DFT results

According to transition-state theory on r²SCAN+rVV10, HfCl4 adsorbed on a full inhibitor layer of (dimethylamino)trimethylsilane (bound by SiMe3(NMe2) + H* → SiC3H9* + C2H7N; 2.7 per nm²) on amorphous MoO3 slab with a surface OH density of 4.1 per nm², modeling the native oxide on molybdenum (1.46 nm² cell) (remark: not checked against measurements; one patch of a glass that a learned potential made; with estimated vibrations) has an Arrhenius activation energy E_a,des for desorption of the intact molecule, T = 250 °C of 1.00 eV, a log10 of the attempt frequency for molecular desorption in s⁻¹ at 250 °C of 17.8, a log10[k_des,mol (s⁻¹)] at 150 °C of 5.9, a log10[k_des,mol (s⁻¹)] at 250 °C of 8.2 and a log10[k_des,mol (s⁻¹)] at 350 °C of 9.7.
According to r²SCAN+rVV10, Si0.5Ge0.5(100)-(2×1), with one H on each dimer atom, after replacing 0.8 H per nm² by Br (1.23 nm² cell) (remark: from a provisional projection; one random arrangement of the alloy) has a ⟨ICOHP⟩ before modification (intact back bonds to Ge and Si, surface Si receiving 1 added Br) of -5.32 eV and an avg. ICOHP of intact Si–Ge/Si–Si back bonds, after modification, surface Si with 1 added Br of -5.31 eV.
At the r²SCAN+rVV10 level, one Co adatom on freestanding perfect 1H-WSe2 monolayer with the in-plane lattice expanded by 4% biaxially (at its deepest site) shows an out-of-plane distance from the center plane of the sheet of 0.64 Å, a Bader charge of Co of 0.11 e, a Hirshfeld magnetic moment of Co of 0.96 μ_B, a spin moment of the whole cell (N↑ − N↓) of 1 μ_B, a r_min(Co–W) of 2.34 Å and a r_min(Co–Se) of 2.35 Å.
According to HSE06+rVV10 on r²SCAN+rVV10 geometries, one Pb atom on free-standing monolayer 1H-MoSe2 with a vacancy of one Mo and all its six Se neighbours (remark: the same calculation in r2SCAN+rVV10 missed its lab check; the empty opening is metastable) has a depth of the deepest binding site below the free-atom energy (positive if bound) of 6.31 eV.
At the r²SCAN with a full core hole level, an O atom (neighbours Zn at 1.90 Å (which has 4 O), Zn at 2.05 Å (4 O), In at 2.14 Å (6 O); 2.98 Å from the defect) at an O vacancy (charge +2; the missing O was bonded to 1 In, 1 Ga and 1 Zn; nearest metals Zn at 2.3 Å, Ga at 2.7 Å, In at 3.0 Å, In at 3.1 Å and Ga at 3.4 Å) in amorphous indium gallium zinc oxide with an atomic ratio of In:Ga:Zn = 2:1:2 (remark: such values missed their lab check; a learned potential made the glass) shows a shift in the O K-edge absorption threshold with respect to the same atom without the defect of 0.00 eV and a ΔE_centroid (O K-edge XAS, relative to the same atom without the defect) of 0.05 eV.
According to ωB97M-V//PBE0-D3(BJ), the gas-phase reaction Al(iPr-amd)I2 → AlI2 + iPr-amd (iPr-amd: N,N'-diisopropylacetamidinate) (remark: not checked against measurements) has a molar enthalpy of reaction at 298 K of 519.2 kJ/mol.
According to r²SCAN with semicore states, a Ga atom (bonded to 4 O at 1.80 to 1.87 Å) in InGaZnO4 (amorphous, low density, 5.53 g/cm³) (defect-free, quenched sample 4) (remark: such values missed their lab check; a learned potential made the glass; the sign means little, as η is near 1) has a C_Q (e²qQ/h) of ⁷¹Ga of -19.1 MHz.
According to r²SCAN ΔSCF on r²SCAN+rVV10 geometries, a C atom (in a molecule with no bond to the surface; bonded to 2 H, O and C; one of 4 alike) of intact adsorbed Si(OEt)4 on amorphous SiO2 with 4.1 OH per nm² (coverage 0.69 per nm²) (remark: not checked against measurements; one small patch, and a learned potential made the glass; the surface is metastable, as it has a lower form) has a core-level C 1s binding-energy shift (relative to C bonded to 2 H, O and C in gaseous Si(OEt)4) of 0.21 eV, an initial-state part of the C 1s shift (relative to C bonded to 2 H, O and C in gaseous Si(OEt)4) of 0.75 eV and a final-state (screening) part of the C 1s shift (relative to C bonded to 2 H, O and C in gaseous Si(OEt)4) of -0.54 eV.
At the optB88-vdW//r²SCAN+rVV10 level, the reaction AcOH → C2H3O* + O* + H* (in which further bonds part too; AcOH = acetic acid) on bare Mo(110) (1.12 nm² cell) (remark: r2SCAN+rVV10 missed its lab check on barriers; the adsorbed molecule has a nearly broken bond) shows a ΔE‡ (from the adsorbed state) of 0.53 eV.
According to r²SCAN-D4//ωB97X-D3(BJ), O atom elimination from SeO(OH) upon gas-phase electron capture to leave the Se(OH)⁻ anion (remark: not checked against measurements) has a 0 K thermochemical limit for the reaction of 2.66 eV.
At the transition-state theory on rev-vdW-DF2//r²SCAN+rVV10 level, the reaction HfCpCl3 → Hf(C5H5)Cl2* + Cl* (HfCpCl3 = trichloro(cyclopentadienyl)hafnium) at a full inhibitor layer of (dimethylamino)trimethylsilane (bound by SiMe3(NMe2) → SiC5H14N* + ½ H2; 1.9 per nm²), less one molecule per cell, on clean ruthenium (0001) surface (1.57 nm² cell, gas at 10 Pa) (remark: not checked against measurements; an unconfirmed saddle; the product can fall back, so it assumes a further step that takes 1 s; with estimated vibrations) shows a log10 of net reaction events per site per second at 150 °C, disregarding competing reactions of 0.2, a log10 of net reaction events per site per second at 250 °C, disregarding competing reactions of 0.3 and a log10 of net reaction events per site per second at 350 °C, disregarding competing reactions of 0.3.
According to transition-state theory on r²SCAN+rVV10, the etch step (*N)2(*NH)Si(NH2) + HF(g) → (*N)2(*NH)SiF + NH3(g) (HF replacing NH2) on NH2/NH-terminated β-Si3N4(0001) (6.0 and 6.0 nm⁻², respectively) (1.50 nm² cell) (remark: this method missed its lab check on barriers) has a log10 of the rate per empty site in s⁻¹ for gas-phase reactant at 1 Torr crossing the barrier at 250 °C of -0.5, a log10 of the rate per empty site in s⁻¹ for gas-phase reactant at 1 Torr crossing the barrier at 600 °C of 0.7, a lg(k/s⁻¹) at 25 °C, reactant already adsorbed of -5.6, a lg(k/s⁻¹) at 250 °C, reactant already adsorbed of 2.2 and a lg(k/s⁻¹) at 600 °C, reactant already adsorbed of 6.3.
According to ωB97M-V//ωB97X-D3(BJ), gas-phase RuBr(CO)3⁺ production via e⁻ + RuBr(CO)4 → RuBr(CO)3⁺ + CO + 2e⁻ (remark: not checked against measurements) has a 0 K thermochemical limit for the reaction of 8.94 eV.
At the r²SCAN level, a missing oxygen atom near the interface of o-Hf0.5Zr0.5O2(100) on a-SiO2 (1.8 Å into the orthorhombic Hf0.5Zr0.5O2 from interface 1, total charge +1, reaction: H in the O vacancy → the vacancy + H on a nearby anion) (remark: one path at one site in one model; only H's modes are counted; not checked against measurements) shows a vibrational zero-point term in the forward activation barrier for ¹H of -0.003 eV, a ΔE_ZPE‡ (forward, D) of -0.002 eV, a zero-point energy correction to the reverse barrier for hydrogen of -0.134 eV, a ΔE_ZPE,rev (D) of -0.095 eV, a ZPE correction to ΔE_rxn with ordinary hydrogen (protium) of 0.132 eV and a ZPE correction to the reaction energy (D) of 0.093 eV.
According to r²SCAN+rVV10, SnCl4 on an unpassivated Ge(100) wafer surface, p(2×2) with buckled dimers (coverage 0.78 per nm², intact) (remark: this method missed its lab check; partly dissociated, with a bond stretched by over 18%; the gap nearly closes, so it's sensitive to the cell and method; at best metastable, as a reacted form is lower in r2SCAN+rVV10) has an adsorption energy (negative if bound) of -2.93 eV.
According to r²SCAN with spin–orbit coupling + Boltzmann transport with a constant relaxation time, HfNiGa [P-62m] (r2SCAN structure) (remark: the same calculation in r2SCAN missed its lab check on Hall coefficients for a constant mean free path; may not be converged; so anisotropic that a polycrystal's value can lie far from the mean; numerically unsure, as it hardly conducts in one direction) has a 295 K ordinary Hall coeff. (low field, B along a, − for electrons, + for holes) of 0.458 ×10⁻¹⁰ m³/C, a weak-field ordinary Hall constant at 295 K for a c-axis field (positive if hole-like) of 28.3 ×10⁻¹⁰ m³/C and an ordinary Hall coefficient R_0 in the weak-field limit at 295 K, averaged over directions (negative for electron-like carriers) of 9.75 ×10⁻¹⁰ m³/C.
According to rev-vdW-DF2, an ordered monolayer of the sulfonic acid C8H18O3S (R-SO3H → RSO3* + H*, R = octyl, H* on a surface anion) on clean (-111) surface of monoclinic HfO2 (4.58 molecules per nm², 2 per cell) (remark: this kind of calculation missed its lab check; such changes were mostly too negative) has a ΔWF upon coating (vacuum-level offset, band bending not included) of -0.69 eV.
According to CCSD(T)//ωB97X-D3(BJ), F atom elimination from MoF4 upon gas-phase electron capture to leave the MoF3⁻ anion (remark: not checked against measurements; a ground state's spin is unsure) has a 0 K thermochemical limit for the reaction of 3.18 eV.
At the HSE06 + Boltzmann transport with a constant mean free path level, Ni3Ti-type Pd3Zr (r2SCAN structure) (remark: the same calculation in r2SCAN missed its lab check; a component's sign depends on the scattering that is assumed) shows a 295 K ordinary Hall coeff. (low field, B along a, − for electrons, + for holes) of -1.41 ×10⁻¹⁰ m³/C, a weak-field ordinary Hall constant at 295 K for a c-axis field (positive if hole-like) of 16.9 ×10⁻¹⁰ m³/C and an ordinary Hall coefficient R_0 in the weak-field limit at 295 K, averaged over directions (negative for electron-like carriers) of 4.68 ×10⁻¹⁰ m³/C.
According to r²SCAN-D4//ωB97X-D3(BJ), gaseous MoO2Cl (name: chlorodioxomolybdenum) (remark: not checked against measurements) has a VIE of 9.51 eV, an adiabatic ionization potential of 9.22 eV and a VEA of 1.97 eV.
According to r²SCAN-D4//PBE0-D3(BJ), the gas-phase reaction SiPh(OMe)3 + H2O → Si(OH)(OMe)3 + C6H6 (remark: not checked against measurements) has a reaction enthalpy change, ΔH_rxn (298 K) of -106.5 kJ/mol.
At the HSE06 ΔSCF level, a Ga atom (bonded to 1 H at 1.83 Å and 4 N at 1.98 to 2.03 Å; bonded to the added H; 6.1 Å into the Al0.25Ga0.75N from the interface at the N face (000-1) of GaN) at interstitial H (charge -1; 5.4 Å into the Al0.25Ga0.75N from the interface at the N face (000-1) of GaN) in a stack of coherently strained Al0.25Ga0.75N on GaN(0001) (remark: atoms' shifts narrowly missed their lab check; one small model of the interface; the alloy is an ordered stand-in; includes this model's interface dipole) shows a Ga 2p CLS vs. the mean BE in the defect-free GaN interior of -0.62 eV.
At the harmonic transition-state theory on rev-vdW-DF2 level, the bond scission of adsorbed CH2 that gives CH* and H* on cobalt (0001) (remark: this method missed its lab check on barriers) shows a log10(k_f/s⁻¹) at 200 °C of 11.6, a log10(k_f/s⁻¹) at 300 °C of 11.9, a log10(k_f/s⁻¹) at 400 °C of 12.1 and a log10 of the reverse rate coefficient in s⁻¹ per surface site at 300 °C, for unit coverages of the reacting species of 8.4.
According to PBEsol (partly with r²SCAN force constants) + T-matrix and Boltzmann transport, a Bi dopant on a Zn site in zincite (zinc(II) oxide) (charge +1, no free-carrier scattering, 1e20 defects/cm³) (remark: the same calculation in r2SCAN missed its lab check on dopants that give free carriers; the defect's scattering is probably a little low; the longest shear waves are probably too slow) has a mean defect-induced phonon scattering rate at 0.5 THz of 0.38 ns⁻¹ and a mean defect-induced phonon scattering rate at 1 THz of 15 ns⁻¹.